According to r²SCAN, Ti3VC4 [R-3m] has an elastic shear modulus of 208 GPa and a Young's modulus of 499 GPa.
At the r2SCAN+U (on a learned potential's structures, which DFT didn't relax again where its forces were small, with any size correction from that potential's own relaxations) level, NiGeTeO6 [P4_2nm] (ion: O, by: vacancy, directions: 3) shows an Em (O vacancy, 3D) of 1.94 eV.
In experiments on MgTe (zincblende, F-43m), the band gap is 3.4 eV (direct, low temperature). At the G₀W₀@r2SCAN level, NiAs-type MgTe (start: r²SCAN) shows a smallest direct quasiparticle gap from G0W0 on top of r2SCAN of 3.40 eV and a lowest direct bandgap relative to the fundamental bandgap (one-shot GW from r2SCAN) of 1.31 eV.
At the r2SCAN+rVV10 level, LaRuSb2 [P4/nmm] shows a ΔEf of -0.81 eV atom⁻¹.
According to r2SCAN+rVV10, ordered In0.75Ga0.25Bi [P-43m] has a D_calc of 7.17 g/cm3, a formation energy with respect to competing phases of 10 meV/atom, a cohesive energy of 2.66 eV atom⁻¹ and a density of states at the Fermi level of 0.04 per eV per atom.
According to r2SCAN+rVV10, TmGaTe2 [R-3m] (remark: 4f moments left out) has a total magnetic moment per atom of 0.00 μB/atom.
According to r²SCAN, the (10-12) surface of InTi3N2 [P63/mmc] has a WF of 3.44 eV.
At the r2SCAN, without spin-orbit coupling, at 300 K level, monoclinic Ga2S3 [Cc] shows an electron density-of-states effective mass of 0.30 mₑ and a m*_DOS,h of 3.13 mₑ.
At the r²SCAN level, Sc2Ni12P7 [P-6] shows a ΔEf of -0.80 eV atom⁻¹.
According to RPBE, Zr2SiAs3(001) [P-4m2] has a DFT (RPBE) adsorption energy for H* of -0.19 eV.
According to r²SCAN, LiIrAl2(331) [Fm-3m] has a WF of 4.01 eV.
At the r2SCAN+rVV10 level, PdIn2 [Fm-3m] shows an elastic shear modulus of 29 GPa and a Young's modulus of 78 GPa.